Computed values

MgZnO2 (Cmmm), +1% biaxial strain in the (001) plane by PBEsol+D3(BJ)+U -> total energy per atom referenced to zero strain 0.759 meV atom⁻¹, average in-plane stress (tensile positive) 1.322 GPa
tetragonal ZnIn2Se4 (zinc indium selenide) (P-42m), (001) in-plane biaxial strain of -1% by vdW-DF3-opt1 -> total energy per atom referenced to zero strain 1.003 meV atom⁻¹, average in-plane stress (tensile positive) -0.525 GPa
tetragonal BaTaNO2 (P4mm) by SevenNet-0+D3(BJ) (machine-learned potential) -> G_Hill 92.61 GPa, Young's modulus (Voigt–Reuss–Hill average) 230.9 GPa, elastic stiffness c11 340.6 GPa, elastic stiffness c12 108.5 GPa, elastic stiffness c13 95.72 GPa, elastic stiffness c33 169.2 GPa
tetragonal Hf4ZrCu (P4/mmm) by r2SCAN -> ρλ figure of merit for c-axis transport 18.92 10⁻¹⁶ Ω m²